Calculated properties

When a sheet of tin dioxide [P3̄m1, trigonal] (thickness of 2 layers) is calculated with r2SCAN, the conduction-band effective mass is 0.31 m_e.
When Bi5AsSb2Se4Te8 [Pm] is calculated with MGGAC, the conduction-band effective mass is 0.37 m_e.
We ran HSEsol on NaK₄At₅ [R3̄m, rhombohedral] and found that its conduction-band effective mass is 0.26 m_e.
When a sheet of Cu2HfSe3 [P21/m] (2 layers) is calculated with HSE06+D3(BJ), the conduction-band effective mass is 0.37 m_e.
We ran r²SCAN+D3(BJ)+SOC on a sheet of TeSe₂ [C2, monoclinic] (number of layers: 1) and found that its conduction-band effective mass is 0.48 m_e.
We ran r²SCAN+D3(BJ)-ATM on Al2PAs [I-42d] (remark: doubtful) and found that its conduction-band effective mass is 0.32 m_e.
We ran PBEsol on In₂SrP₂ [R3̄m, rhombohedral] (remark: doubtful: the gap is so narrow that the bands may be inverted) and found that its conduction-band effective mass is 0.05 m_e.
We ran r²SCAN+rVV10 on Bi₂BaO₄ [R3̄m, rhombohedral] and found that its conduction-band effective mass is 1.82 m_e.
We ran PBEsol on Hf₃Ca₂O₈ [C2/m, monoclinic] and found that its conduction-band effective mass is 0.94 m_e.
When Ga₃AlCs₄H₈ [Cm, monoclinic] is calculated with r2SCAN (remark: doubtful), the conduction-band effective mass is 0.28 m_e.
We ran HSE06 on Bi₂AcLi₃ [P3̄m1, trigonal] and found that its conduction-band effective mass is 0.26 m_e.
We ran PBEsol on a sheet of tin selenide [P2₁/m, monoclinic] (thickness of 2 layers) (remark: doubtful: the cells may differ in a second way, such as a distortion that only some of them made, so their differences needn't come from the stated change) and found that its conduction-band effective mass is 0.17 m_e.
When MgCa₅Te₅S [Cm, monoclinic] is calculated with PBEsol (remark: doubtful), the conduction-band effective mass is 0.36 m_e.
When Cd₆S₂Se₃Te [P31m, trigonal] is calculated with r2SCAN, the conduction-band effective mass is 0.11 m_e.
When CuNiV2O7 [Cc] is calculated with r2SCAN (remark: doubtful), the conduction-band effective mass is 4.48 m_e.
We ran PBEsol on Zn₂Si₂PSb₃ [C2, monoclinic] (remark: doubtful) and found that its conduction-band effective mass is 0.18 m_e.